Simulation summary

formula, space group, theory, result
Ga2In2Sr, "I4/mmm, tetragonal", DFT (r2SCAN), unscreened free-electron (Drude) plasma energy 4.49 eV; smallest eigenvalue of the unscreened plasma frequency tensor 3.04 eV; lowest plasmon energy 11.88 eV; αs (opaque sample) 37 %; T_lum (film thickness 10 nm) 14 %; hyperbolic bandwidth 0.11 eV
Mg5Ir, C2/m, DFT (r2SCAN), unscreened free-electron (Drude) plasma energy 4.84 eV; smallest eigenvalue of the unscreened plasma frequency tensor 4.04 eV; lowest plasmon energy 11.43 eV; Q_LSP (−ε′/ε″) at 633 nm 0.57; αs (opaque sample) 33 %; T_lum (film thickness 10 nm) 24 %
NbYLa, "P4/nmm, tetragonal", DFT (r2SCAN), unscreened free-electron (Drude) plasma energy 3.40 eV; smallest eigenvalue of the unscreened plasma frequency tensor 2.48 eV; lowest plasmon energy 11.27 eV; Q_LSP (−ε′/ε″) at 633 nm 0.23; αs (opaque sample) 37 %; T_lum (film thickness 10 nm) 22 %
Rh5TiSi, "P4/mmm, tetragonal", DFT (r2SCAN), unscreened free-electron (Drude) plasma energy 4.87 eV; smallest eigenvalue of the unscreened plasma frequency tensor 4.59 eV; lowest plasmon energy 22.19 eV; αs (opaque sample) 37 %; T_lum (film thickness 10 nm) 14 %; hyperbolic bandwidth 0.00 eV
InZn7La2, "P-4m2, tetragonal", DFT (r2SCAN), unscreened free-electron (Drude) plasma energy 4.63 eV; smallest eigenvalue of the unscreened plasma frequency tensor 3.91 eV; lowest plasmon energy 12.43 eV; Q_LSP (−ε′/ε″) at 633 nm 0.11; αs (opaque sample) 38 %; T_lum (film thickness 10 nm) 25 %
InMgCa3, "Cmcm, orthorhombic", DFT (r2SCAN), unscreened free-electron (Drude) plasma energy 3.28 eV; smallest eigenvalue of the unscreened plasma frequency tensor 3.19 eV; lowest plasmon energy 9.89 eV; Q_LSP (−ε′/ε″) at 633 nm 0.82; αs (opaque sample) 34 %; T_lum (film thickness 10 nm) 46 %
MgPt7Ge2Bi2, "I4/mmm, tetragonal", DFT (r2SCAN), unscreened free-electron (Drude) plasma energy 4.67 eV; smallest eigenvalue of the unscreened plasma frequency tensor 3.10 eV; lowest plasmon energy 14.21 eV; Q_LSP (−ε′/ε″) at 633 nm 0.31; αs (opaque sample) 32 %; T_lum (film thickness 10 nm) 20 %
In2RhMg2, "I4_1/amd, tetragonal", DFT (r2SCAN), unscreened free-electron (Drude) plasma energy 5.83 eV; smallest eigenvalue of the unscreened plasma frequency tensor 4.50 eV; lowest plasmon energy 11.77 eV; Q_LSP (−ε′/ε″) at 633 nm 0.52; αs (opaque sample) 32 %; T_lum (film thickness 10 nm) 28 %